Simulation summary

| crystal | space group | functional | result |
|---|---|---|---|
| RaAl2Te4 | Cccm | r2SCAN+rVV10 | computed direct band gap 2.11 eV |
| BaZnF4 | Cmc21 | PBE0 | computed direct band gap 7.91 eV; density 5.08 g cm⁻³; energy above the lowest-energy combination of other phases 1 meV/atom |